First-principles data

With r2SCAN, we obtain for interstitial oxygen in amorphous InGaZnO4 (at a site where it rests at charge 0 as a peroxide ion, with O bonded to Ga at 1.86 Å, and O bonded to Zn at 2.01 Å, In at 2.15 Å) (remark: a learned potential made the glass; not checked against measurements, and a related check on crystals missed; the RPA puts such levels lower in energy; one site in one model) a transition level below conduction band (0/-2) of 0.79 eV.